Calculated properties

## (101) surface of α-cristobalite SiO2 with a single-silanol density of 4.9 nm⁻², etch step (*O)Si(OH)3 + H2O(g) + NH3(g) → *OH + NH3(g) + Si(OH)4(g) (H2O breaking the last Si-O back bond, with NH3 as the proton's relay; once the site has reacted with 2 H2O), periodic slab with a lateral area of 1.63 nm²
r²SCAN+rVV10 results
ΔZPE‡ (relative to the adsorbed state): -0.04 eV
vibrational zero-point correction to the saddle-point energy relative to the infinitely separated reactants: 0.17 eV
E_coads(with ZPE) − E_coads(without ZPE) for both molecules before reaction: 0.20 eV
ΔZPE of reaction (isolated reactants to isolated products): -0.02 eV

## Si(001)-(2×1):H surface with SB steps of the rebonded type, bare only at the reaction site, reaction Ge2H6(g) → GeH3* + GeH3* (dissociative adsorption) at two neighbouring rebonded atoms at a step's foot (bare Si and bare Si), 4.73 nm² slab cell
r²SCAN+rVV10 results
ΔZPE‡ (transition state minus adsorbed state): -0.04 eV
ZPE contribution to the saddle-point energy relative to the separated reactants: -0.05 eV
change in the pre-reaction adsorption energy on including ZPE: -0.01 eV

## H-terminated Si0.5Ge0.5(100)-(2×1) with one H per dimer atom, etch step (*GeH)(*Si)2SiH + HCl(g) → (*GeH)(*Si)SiHCl + *SiH (HCl breaking the Si-Si back bond), initial d(Si–H) = 1.49 Å, d(Si–Si) = 2.35 and 2.36 Å, d(Si–Ge) = 2.46 Å at the reacting Si, 2.36 Å bond cleaved, 1.22 nm² supercell
r²SCAN+rVV10 results
remark: one random arrangement of the alloy
ΔZPE‡ (relative to the adsorbed state): -0.05 eV
vibrational zero-point correction to the saddle-point energy relative to the infinitely separated reactants: -0.02 eV
ZPE(adsorbed reactant state) − ZPE(separated reactants): 0.03 eV
zero-point vibrational energy (ZPVE) contribution to the reaction energy from isolated reactants to product: 0.07 eV

## Br/Ge(100)-(2×1) with Br-Ge-Ge-Br dimers, etch step (*Ge)2GeBr2 + HBr(g) → (*Ge)GeBr3 + *GeH (HBr breaking the Ge-Ge back bond; once the site has reacted with 1 Br2), periodic slab with a lateral area of 1.28 nm²
r²SCAN+rVV10 results
remark: includes the strain of a crowded layer; one ligand starts as a bridge to another atom; other bonds change too
ΔZPE‡ (relative to the adsorbed state): -0.06 eV
vibrational zero-point correction to the saddle-point energy relative to the infinitely separated reactants: -0.04 eV
zero-point vibrational energy (ZPVE) contribution to the reaction energy from isolated reactants to product: 0.02 eV